First-principles data

formula	system	theory	remark	change from the bulk in the spacing between cation layers 1 and 2 (counted from the polarization's positive face) [%]	change from the bulk in the spacing between cation layers 2 and 3 (counted from the polarization's positive face) [%]	change from the bulk in the spacing between cation layers 3 and 4 (counted from the polarization's positive face) [%]	change from the bulk in the spacing between cation layers 4 and 5 (counted from the polarization's positive face) [%]	change from the bulk in the spacing between cation layers 5 and 6 (counted from the polarization's positive face) [%]	change from the bulk in the spacing between cation layers 6 and 7 (counted from the polarization's positive face) [%]
vacuum-separated HfO₂ (101) slab containing 8 cation planes and constructed from the non-centrosymmetric orthorhombic structure (space group Pca2_1)	P ∥ c, 3 H₂O(ads) per face and 1 H⁺ transferred (+ face → − face) per 36 Å² cell	r²SCAN+rVV10	not checked against measurements	-6.5	2.5	0.0	-0.4	0.0	0.4